DFT results

We ran N12-SX on an ultrathin sheet of monoclinic Hf2Se10Zr3 (C2/m) (1L) and found that its valence band maximum below the vacuum level is 6.0 eV.

We ran HSE06 on the (110) surface plane of tetragonal GeN2Sr (I-42d) (8.0 Å thick film) and found that its valence band maximum below the vacuum level is 4.7 eV.

We ran rSCAN on the (100) surface of Mg5S4Se (I4/mmm) (3.7 Å film) and found that its valence band maximum below the vacuum level is 5.4 eV.

When an ultrathin sheet of monoclinic MoO4Zn (C2/c) (1L) is calculated with vdW-DF-C09, the valence band maximum below the vacuum level is 7.7 eV.